Calculated properties

| compound | symmetry | system | functional | WF [eV] |
|---|---|---|---|---|
| Sc4ZrAg5(1 1 0) | P4/mmm, tetragonal | film 9.5 angstroms in thickness | DFT (LDA) | 3.31 |
| Zr3Al2(1 0 0) | P4_2/mnm, tetragonal | film 15.2 angstroms in thickness | DFT-r2SCAN | 3.61 |
| La3Pd | Cmcm | (110) surface, 7.3 Å film | r2SCAN+SOC | 2.75 |
| V2Co2Au(1 0 0) | P4/mbm, tetragonal | film 13.6 angstroms in thickness | DFT-HSE06 | 4.14 |
| ScHf3C2S2 | P3m1 | (11-20) surface, 6.7 Å film | DFT-r2SCAN | 3.42 |
| Sc4Ni2ZnGa(10-10) | R-3m, rhombohedral | film 6.6 angstroms in thickness | DFT-r2SCAN | 3.34 |
| Sc4Ru3Co(1 0 0) | I4/mmm, tetragonal | film 4.4 angstroms in thickness | DFT-HSE06 | 3.62 |
| Sc5Ni4Zn(1 0 1) | P4/mmm, tetragonal | film 12.4 angstroms in thickness | DFT-HSE06 | 3.65 |